Compound; Symmetry; Theory; Formation enthalpy [eV per atom]
Sb16Te3; R-3m; r²SCAN+D4; -0.03
BaMgPF; P4/nmm; DFT-r2SCAN; -2.31